PtRh3Al (space group Imm2) by SevenNet-l3i5 (machine-learned potential) (remark: doubtful: it relaxed to a cell whose proportions differ from the given one's by over 8%) → lowest zone-centre optic mode frequency (negative when imaginary) 72.38 cm⁻¹
KUF₆ (space group #148) by SevenNet-l3i5 (machine-learned potential) → lowest zone-centre optic mode frequency (negative when imaginary) 59.41 cm⁻¹
Nb6GaBi (space group Pm-3) by PET-MAD-S 1.6 (machine-learned potential) → lowest zone-centre optic mode frequency (negative when imaginary) 92.39 cm⁻¹
In4N2AsSb (space group Pmm2) by PBEsol → lowest zone-centre optic mode frequency (negative when imaginary) 42.59 cm⁻¹
Hg₈SeTe₇ (space group #42) by Stillinger-Weber (force field) → lowest zone-centre optic mode frequency (negative when imaginary) 38.27 cm⁻¹
Sn₃Te₄ (space group #12) by MACE-MPA-0 (machine-learned potential) (remark: doubtful) → lowest zone-centre optic mode frequency (negative when imaginary) 29.66 cm⁻¹
Sc₃VRu₄ (space group #166) by PET-OMat-S (machine-learned potential) → lowest zone-centre optic mode frequency (negative when imaginary) 126.0 cm⁻¹
Cu3SiTe4 (space group I-42m) by PET-OMat-S (machine-learned potential) → lowest zone-centre optic mode frequency (negative when imaginary) 50.76 cm⁻¹
carbonyl sulfide (space group #160), at a pressure of 2 GPa by PET-OMat-S+D3(BJ) (machine-learned potential) → lowest zone-centre optic mode frequency (negative when imaginary) 148.1 cm⁻¹
V₆NiBi₂ (space group #189) by PET-OMat-S (machine-learned potential) → lowest zone-centre optic mode frequency (negative when imaginary) 61.64 cm⁻¹
Zr₆RuCd₂ (space group #189) by PBEsol → lowest zone-centre optic mode frequency (negative when imaginary) 61.54 cm⁻¹
Cs₃NaSe₄ (space group #71) by PBEsol → lowest zone-centre optic mode frequency (negative when imaginary) -26.22 cm⁻¹
W₃Ru₂ (space group #166) by MACE-MPA-0 (machine-learned potential) → lowest zone-centre optic mode frequency (negative when imaginary) -25.26 cm⁻¹
ZrFe₂Sn (space group #225) by PBEsol → lowest zone-centre optic mode frequency (negative when imaginary) 205.5 cm⁻¹
NiAg₃O₆ (space group #65) by CHGNet 0.3.0 (machine-learned potential) (remark: doubtful: it relaxed to a cell whose proportions differ from the given one's by over 8%) → lowest zone-centre optic mode frequency (negative when imaginary) 66.65 cm⁻¹
Mg₄AuCu₂Al (space group #12) by HSE06 (remark: doubtful) → lowest zone-centre optic mode frequency (negative when imaginary) 51.19 cm⁻¹